Computed values

Task: estimate the r²SCAN result for CsIr2O4 (P21/m, no. 11).
Answer: density 8.24 g/cm³, energy above competing phases 37 meV/atom, cohesive energy 4.78 eV/atom and states at Fermi level 0.59 per eV per atom

Task: estimate the r²SCAN result for Ga5Cr(BO3)6 (P-1, no. 2).
Answer: density 4.86 g/cm³, energy above competing phases 0 meV/atom and cohesive energy 5.91 eV/atom

Task: estimate the r²SCAN result for MgTiPt2 (Fm-3m, no. 225).
Answer: density 12.28 g/cm³, energy above competing phases 49 meV/atom, cohesive energy 5.36 eV/atom and states at Fermi level 0.63 per eV per atom

Q: What does r2SCAN+rVV10 give for CsAg2I3 (Pnma)?
A: The density is 5.24 g/cm³, the energy above competing phases is -9 meV/atom and the cohesive energy is 2.70 eV/atom.

Task: estimate the r2SCAN+rVV10 result for Zr6TaIn3C6Bi2 (P-3m1, no. 164).
Answer: density 8.13 g/cm³ and states at Fermi level 0.271 per eV per atom

Q: What does r²SCAN give for HfTi2Nb2C4As (R-3m, no. 166)?
A: The density is 7.87 g/cm³, the energy above competing phases is 43 meV/atom, the cohesive energy is 7.07 eV/atom and the states at Fermi level is 0.44 per eV per atom.

Q: What does r²SCAN give for Ti2TaAu2N2 (P63/mmc, no. 194)?
A: The density is 12.57 g/cm³, the energy above competing phases is 147 meV/atom, the cohesive energy is 5.81 eV/atom and the states at Fermi level is 0.33 per eV per atom.

Task: estimate the r2SCANh result for Cu16CdGa15Se16S15At (P1, no. 1).
Answer: density 5.19 g/cm³ and energy above competing phases 27 meV/atom

Q: What does GGA-PBEsol give for Zr4N5H (Cm, no. 8)?
A: The density is 6.22 g/cm³, the energy above competing phases is 55 meV/atom and the states at Fermi level is 0.25 per eV per atom.

Q: What does GGA-PBEsol give for BaTi2O5 (C2, no. 5)?
A: The density is 5.18 g/cm³.
Experimentally, it has a density of 5.2 g/cm³ (monoclinic, single crystal).

Q: What does GGA-PBEsol give for SrNiCu (P-3m1)?
A: The density is 5.16 g/cm³, the energy above competing phases is 153 meV/atom and the states at Fermi level is 0.80 per eV per atom.

Task: estimate the r²SCAN result for FePtP6 (Pn-3, no. 201).
Answer: density 5.89 g/cm³, energy above competing phases -7 meV/atom and cohesive energy 4.36 eV/atom